Crystal; Space group; System; Functional; Result
TlCuPSe₃; P2₁/c; point defect In_{Tl}, 1-in-8 replacement; PBEsol; substitution energy 0.28 eV
SrPtAuAl₅; Imm2; (100) face, 10.3 Å thick film; vdW-DF2; work function 3.85 eV